compound  system  functional  remark  maximum He penetration depth (measured from the highest target atom, negative above it) [angstrom]  minimum projectile–W distance along the trajectory [angstrom]  maximum recoil energy of any W target atom [eV]
bare W(100)  one impact of a neutral 8 eV He atom, incident along the normal, on a line that passes 1.36 Å from W at the top and 1.23 Å from W 1.5 Å below the top, slab at 0 K  r2SCAN molecular dynamics  one trajectory, not a mean  0.34  1.42  0.40